DFT results

At the DD-PBE0 level, H_O in a-InWO (In:W = 14:1) (remark: a learned potential made the glass; not checked against measurements; only 4 of 12 sites gave a value) shows a site-to-site standard deviation of the H incorporation energy into the vacancy from H2 gas, per H, q = 0 (empty) and q = +1 (filled), E_F at the CBM of 0.45 eV.